Calculated properties

MgScCu2 (Fm-3m), +2% biaxial strain in the (111) plane, other dimensions held
functional: DFT-PBEsol
frequency of the lowest Γ-point optical mode (negative values denote imaginary frequencies): 83.76 cm-1

Fr4Na4Te3Se (I4mm)
functional: DFT-HSE06
calculated minimum direct band gap: 2.488 eV

CsBe4P3 (P4/mmm)
functional: DFT-r2SCAN
remark: without LO-TO splitting
maximum zone-center phonon frequency (no LO-TO splitting): 617 cm-1

BaPdSn (P6_3/mmc)
functional: MS-PBEl
remark: doubtful: it includes the strain energy of another functional's geometry
ΔHf: -0.67 eV/atom

CsLaSTe (R3m)
functional: DFT-PBEsol
remark: without LO-TO splitting
maximum zone-center phonon frequency (no LO-TO splitting): 198 cm-1

Hf2PtS4Se2 (C2/m)
functional: r²SCAN+D3(BJ)
remark: without LO-TO splitting
maximum zone-center phonon frequency (no LO-TO splitting): 333 cm-1

Sr2Au2NiO2Se2 (I4/mmm)
functional: DFT-r2SCAN
magnetic moment: 0.18 Bohr magnetons per atom

cadmium silicon phosphide chalcopyrite, under an applied pressure of 1 GPa
functional: DFT-r2SCAN
dilatation ΔV/V: -1.146 %

Ba2CaZn3O3S3 (R3), -3% biaxial strain parallel to (0001)
functional: r²SCAN+D3(BJ)
average ε∞: 4.614
directionally averaged long-wavelength refractive index: 2.148
birefringence (ne − no): -0.173

TiTaGaAl (Pmmm)
functional: MACE-MPA-0 (machine-learned potential)
ΔHf: -0.32 eV/atom

CdZn4Se4Te (R3m), +1.6% biaxial strain parallel to (11-20)
functional: SevenNet-l3i5 (machine-learned potential)
ΔE vs. the undeformed cell: 3.568 meV atom⁻¹
average in-plane normal stress (+ tensile, − compressive): 1.371 GPa

NaPt2S3 (R-3m)
functional: DFT-r2SCAN
remark: without LO-TO splitting
maximum zone-center phonon frequency (no LO-TO splitting): 355 cm-1